Computed values

## trigonal Ni2Al3 (11-21) (space group P-3m1, #164), outer planes as cut: Ni/Al/Al/Ni at depths of 0.0/0.4/0.9/1.3 Å, axes: 4.0 × 4.0 × 4.9 Å
RPBE//rev-vdW-DF2 results
remark: not checked against measurements
work function: 4.07 eV

## the gas-phase dissociative electron attachment e⁻ + CHFClBr → CHClBr⁻ + F
r2SCAN-D4//ωB97X-D3(BJ) results
remark: not checked against measurements
thermochemical threshold energy at 0 K: 3.10 eV

## gas-phase ligand exchange Pt(MeCp)(CH3)3 + SiH2I2 → Pt(MeCp)(CH3)2I + SiH2ICH3
r2SCAN-D4//ωB97X-D3(BJ) results
remark: not checked against measurements
reaction enthalpy at 298 K: -45.1 kJ/mol

## reaction of adsorbed HCOOH with adsorbed F to give adsorbed HCOO and adsorbed HF on Ir(111) pre-covered with 11.6 F atoms per nm², in-plane cell area 1.03 nm²
RPBE//rev-vdW-DF2 results
remark: only an estimate, as no saddle converged
activation barrier from the separately adsorbed reactants: 0.66 eV
energy of the transition state less that on the clean surface, both relative to the gas: 0.22 eV

## stack of HfO2/SiO2 on Si0.5Ge0.5(001) strained to Si, interface 3, the second interface of SiO2 with HfO2
HISS results
remark: one small model of the interface; the alloy is an ordered stand-in; the same calculation in HSE06 missed its lab check
valence band offset (VBM of amorphous SiO2 less that of amorphous HfO2): -0.75 eV
conduction band offset (CBM of amorphous HfO2 less that of amorphous SiO2): -1.44 eV

## Sb substituting for Si at the coincidence interface of B20 CoSi(001) with Ti-terminated TiN(111), Γ = 1/1.15 atoms/nm², 6:15 interface supercell, twisted by 0°, TiN lattice strained 1.5% and -2.4%
RPBE results
remark: the same calculation in r2SCAN missed its lab check; an idealized interface, with no sites tried inside the TiN; the interface was relaxed in a higher electronic state; the conductor would break within itself first
Rice-Wang change in the work of separation per solute atom (negative if embrittling) (solute on the CoSi fracture surface): -1.47 eV

## Cl⁻ formation from gaseous IrCl4 by electron-induced ion-pair dissociation, leaving IrCl3⁺
PBE0-D3(BJ)//ωB97X-D3(BJ) results
remark: not checked against measurements; a ground state's spin is unsure
thermochemical threshold energy at 0 K: 8.21 eV

## clean Ru(0001), trimethylaluminium adsorbed on a full inhibitor layer of aniline (bound by aniline → C6H6N* + ½ H2; 1.9 per nm²), A = 1.57 nm² per cell
r2SCAN+rVV10 results
shortest distance from the molecule's Al to an inhibitor's N: 2.00 Å
height of the precursor's Al above the undisturbed layer's top heavy atom: 1.6 Å
net Bader charge of the adsorbed molecule: 0.01 e

## HfO2:Al (Pca2₁, 6.25% cation-site substitution, 1.56% of O sites vacant for charge balance), -3% biaxial strain relative to the polar phase's (001) plane, lowest-energy orientation for this phase, one Hf30Al2O63 SQS cell
DFT (LDA) results
remark: not checked against measurements
shortest edge of the pseudocubic cell: 4.810 Å
middle edge of the pseudocubic cell: 5.012 Å
longest edge of the pseudocubic cell: 5.223 Å

## amorphous SiO2 functionalized with 4.1 Si-CH3 groups per square nanometer, (cyclopentadienyl)tris(dimethylamido)hafnium adsorbed, A = 1.45 nm² per cell
r2SCAN+rVV10 results
remark: one patch of a glass that a learned potential made; the slab may have a lower form
shortest distance from the molecule's Hf to the surface's H: 3.32 Å
net Bader charge of the adsorbed molecule: 0.02 e

## a-InGaZnO4 model prepared by cooling at 3 K/ps, O atom (bonded to 1 In, 1 Ga and 2 Zn; 3.78 Å from the defect) at interstitial H (charge +1; as a hydroxyl; nearest metals In at 2.3 Å, Zn at 2.4 Å, Zn at 2.4 Å, Ga at 2.7 Å and In at 2.8 Å)
HSE06 on r2SCAN geometries results
remark: such values missed their lab check; a learned potential made the glass; includes a lasting rearrangement of the glass
quadrupole coupling C_Q of ¹⁷O: -2.64 MHz

## oxygen vacancy in amorphous indium–gallium oxide (In:Ga atomic ratio 1:2), O environment 1In + 2Ga, 13-site mean
hybrid DFT (HSE06) results
remark: a learned potential made the glass; not checked against measurements
lowest single-hop barrier (charge +2, the vacancy moves): 0.88 eV

## initially bare rutile TiO2(110), after adsorbing 5.2 HBr per nm², 1.15 nm² cell
r2SCAN+rVV10 results
remark: sensitive to the slab's thickness
number of broken back bonds in the cell: 0.0

## InGaZnO4 (R3m) with Hf on 25% of the Zn sites (3.1×10²¹ cm⁻³), crystal with Ga and Zn in separate layers, periodic array of neutral dopants, at the undoped r2SCAN lattice, no spin-orbit coupling
TASK on r2SCAN geometries results
remark: not checked against measurements
band velocity relative to the undoped band's (corrected for the array's band folding, at the Fermi surface): 0.99
spectral weight kept by the unfolded band (at the Fermi surface): 92 %
share of the band on Hf (at the Fermi surface): 2.6 %
share of the band on the replaced atom before doping (at the Fermi surface): 1.9 %

## unsupported 7-cation-layer HfO2 (110) slab cleaved from the tetragonal P42/nmc phase, 3.6 x 3.6 x 5.2 Å reference cell for hkl, uncovered surfaces, symmetry kept fixed
r2SCAN+rVV10 results
remark: not checked against measurements; keeps its phase only while its symmetry is held; the k-mesh can miss a band edge
ionisation energy (mean of both faces): 7.52 eV
electron affinity (mean of both faces): 3.57 eV
calculated band gap (counting any surface states): 3.95 eV

## substitutional Ir at a site 4.4 Å below the Mo(110) surface
rev-vdW-DF2 results
remark: this method missed its lab check on pure metals
substitution energy (Ir taken from solid Ir, Mo returned to solid Mo): 0.32 eV

## polar orthorhombic Hf0.5Zr0.5O2 (space group Pca2₁), film orientation (001), biaxial strain +3%, alloy model: one Hf16Zr16O64 SQS, domain state: single, tensor axes: 1 = long axis, 3 = P direction from the fluorite reference
r2SCAN+rVV10 results
remark: not checked against measurements
piezoelectric constant e33: -2.53 C/m²
piezoelectric constant e31: -3.94 C/m²
piezoelectric constant e32: -2.31 C/m²
piezoelectric constant e15: -0.77 C/m²
piezoelectric constant e24: 0.35 C/m²

## H-terminated 4H-SiC(000-1), neutral N atom on Si's site, in-plane supercell area of 0.98 nm²
r2SCAN+rVV10 results
remark: includes a rearrangement of the surface; its k-points omit Γ, so the gap may be too wide
highest occupied level of the slab (with N in the sixth atomic layer, relative to vacuum): -3.12 eV
lowest unoccupied level of the slab (with N in the sixth atomic layer, relative to vacuum): -1.94 eV

## As dangling bond (backed by one As, one Ga and one In) with S in place of the As near the interface of Al2O3 on As-terminated In0.5Ga0.5As(001), 0.9 Å beneath the top (001) surface of In0.5Ga0.5As, As-terminated, in contact with Al2O3, interface 1
DFT (r2SCAN) results
remark: one site in one model; not checked against measurements
passivation reaction energy (negative if exothermic) exchanging atoms with orthorhombic S8 and grey As (Fermi level at mid-gap of In0.5Ga0.5As): -0.89 eV

## gas-phase dissociation Pd(acac) → Pd + acac, acac: acetylacetonato
ωB97M-V//ωB97X-D3(BJ) results
remark: not checked against measurements
bond dissociation energy at 0 K: 2.38 eV

## rock salt indium monotelluride
PBEsol + Boltzmann transport with electron-phonon scattering results
remark: the same calculation in r2SCAN missed its lab check; without dispersion, so weakly bound layers or chains may lie too far apart; the phonons aren't converged
phonon-limited resistivity at 295 K: 17.9 μΩ cm
electron mean free path at 295 K, as ρλ over the phonon-limited resistivity: 6.49 nm

## Br⁻ formation from gaseous InHBr by electron-induced ion-pair dissociation, leaving InH⁺
r2SCAN-D4//ωB97X-D3(BJ) results
remark: not checked against measurements
thermochemical threshold energy at 0 K: 7.02 eV

## isolated Si⁰–Si⁰ atom pair, collision treated classically, repulsive wall only, lowest state found, as a function of relative translational energy
scalar-relativistic MP2 results
remark: not checked against measurements
momentum-transfer cross section (at 100 eV): 2.72 Å²
momentum-transfer cross section (at 300 eV): 1.46 Å²
momentum-transfer cross section (at 1000 eV): 0.677 Å²
momentum-transfer cross section (at 3000 eV): 0.268 Å²

## vapor-phase oxidative addition (OA) step IrCl(CO)2 + HCl → IrHCl2(CO)2
r2SCAN-D4//ωB97X-D3(BJ) results
remark: the same calculation in ωB97M-V missed its lab check on activation energies
activation enthalpy at 298 K (from separated reactants, singlet path): -39.1 kJ/mol

## amorphous MoO3 with 4.1 OH/nm² (model of the native oxide on Mo), bis(acetylacetonato)dioxomolybdenum adsorbed, A = 1.46 nm² per cell
rev-vdW-DF2//r2SCAN+rVV10 results
remark: not checked against measurements; one patch of a glass that a learned potential made
molecular adsorption energy (negative if bound): -1.55 eV

## gaseous AlH3(AsH3)
PBE0-D3(BJ) results
Al-H distance (centre to ligand): 1.594 Å
Al-As distance (centre to ligand): 2.627 Å
intrinsic atomic orbital charge on the central Al: 0.41 e
Bader charge on the central Al: 2.21 e

## 4H-silicon carbide, titanium at an interstitial site (Ti_i), 4H polytype, charge +1, spin 3/2, about C3v symmetry, nucleus: Si with 4 C at 1.86 to 1.97 Å and 1 Ti at 2.47 Å, 2.47 Å from the atom with the most spin, mean of 3 alike
r2SCAN on HSE06 geometries results
remark: the isotropic part lacks core polarization
isotropic ²⁹Si hyperfine coupling a: 7.82 MHz
axial ²⁹Si hyperfine coupling b (A∥ = a + 2b): 0.35 MHz

## wurtzite-type CoO(0001) surface with a bridging OH coverage of 5.7 nm⁻² (model of the native oxide of Co), reaction O-H* + HfCp(OMe)3 → O-Hf(C5H5)(OMe)2* + MeOH (HfCp(OMe)3 = (cyclopentadienyl)trimethoxohafnium), supercell area 1.40 nm², p_gas = 10 Pa
transition-state theory on rev-vdW-DF2//r2SCAN+rVV10 results
remark: this method missed its lab check on sticking probabilities; includes a rearrangement of the surface; this method nearly closes the oxide's gap
Arrhenius activation energy of the reaction from the adsorbed state (250 °C): 0.40 eV
log10 of the rate constant of the reaction from the adsorbed state in s⁻¹ (250 °C): 10.5

## an O vacancy in amorphous In-Ga-Zn oxide (In:Ga:Zn = 1:3:6), 154-atom sample no. 1, Fermi level at the conduction band minimum, against ½O2
HSE06 (relaxed in HSE06) results
remark: a learned potential made the glass; not checked against measurements
formation energy at the most stable site (charge +2): 2.88 eV
formation energy at the most stable site (charge 0): 2.52 eV

## Cu (space group Fm-3m), Ir on Cu's site
DFT-PBEsol results
remark: this method missed its lab check
relaxation volume: 3.7 Å³
slope of the formation energy with tensile biaxial strain in the (111) plane: -50 meV/%
slope of the formation energy with tensile strain under uniaxial stress along [100]: -7 meV/%

## cubic Al2Y (space group Fd-3m, #227), antisite yttrium on the aluminum sublattice (Y_Al)
RPBE + dilute-defect thermodynamics results
remark: not checked against measurements
effective (Arrhenius) formation energy at 300 °C (stoichiometric crystal): 1.74 eV
effective (Arrhenius) formation energy at 300 °C (0.2 at.% excess Al): 3.35 eV
effective (Arrhenius) formation energy at 300 °C (0.2 at.% excess Y): 0.00 eV

## substrate-free HfO2 film with a thickness of 6 cation layers, cut parallel to the (100) plane of the polar Pca21 crystal, polar axis c, 1×2 cell, bare, doped with 1 Al for Hf and 1 interstitial H per 51 Å² cell, dopants in the second cation layer
LDA on r2SCAN+rVV10 geometries results
remark: the same calculation in r2SCAN+rVV10 missed its lab check; includes a lasting rearrangement of the host; the doped film is only metastable with the dopants in the middle
segregation energy from the film's middle (negative if favorable): -1.073 eV per Al